crystal, system, functional, remark, oxygen-17 quadrupolar coupling C_Q [MHz]
amorphous InGaZnO4 with a low mass density of 4.75 g cm⁻³, "O atom (bonded to 4 In; 3.17 Å from the defect) at interstitial H (charge +1; as a hydroxyl; nearest metals In at 2.7 Å, In at 2.8 Å, Zn at 2.9 Å, In at 3.2 Å and In at 3.6 Å)", LAK on r2SCAN geometries, such values missed their lab check; a learned potential made the glass; includes a lasting rearrangement of the glass, 2.02